DFT results

| compound | symmetry | experiment | functional | result |
|---|---|---|---|---|
| ZnGeN<sub>2</sub> | Pmc2<sub>1</sub> | - | r²SCAN | magnetic moment 0.0 μB per atom |
| NiUSi<sub>2</sub> | Cmcm | - | r²SCAN | density 8.93 g/cm³; energy above competing phases -60 meV/atom; cohesive energy 5.52 eV/atom; states at Fermi level 0.56 per eV per atom |
| Ta<sub>7</sub>RhGd<sub>8</sub>O<sub>32</sub> | C2 | - | r²SCAN | bulk modulus 158 GPa |
| GeSi<sub>5</sub>N<sub>8</sub> | Pm | - | r²SCAN | formation energy -1.1 eV per atom |
| BaTe3O9 | Pnma | - | HSE | magnetic moment 0.0 μB per atom |
| Al<sub>2</sub>CaS<sub>4</sub> | P-3m1 | - | r²SCAN | formation energy -1.5 eV per atom |
| Pd8GeS | P-4 | - | RPBE | adsorption energy of H by RPBE -0.30 eV |
| ZnBaOTe | Cmcm | - | r²SCAN | bulk modulus 46 GPa |
| WSi2O7 | P42212 | - | r²SCAN | density 3.91 g/cm³; energy above competing phases 40 meV/atom; cohesive energy 6.42 eV/atom |
| Pt<sub>2</sub>FeCr | I4/mmm | - | r²SCAN | shear modulus 100 GPa; Young's modulus 257 GPa |
| Al<sub>2</sub>BeC<sub>2</sub> | P-4m2 | - | r²SCAN | density 2.82 g/cm³; energy above competing phases 132 meV/atom; cohesive energy 5.36 eV/atom |
| NiI<sub>2</sub>O<sub>6</sub> | P2<sub>1</sub> | NiI2O6 (phase not stated): density = 5.07 g/cm³ (298 K) | r2SCAN+U | density 5.16 g/cm³; energy above competing phases -98 meV/atom |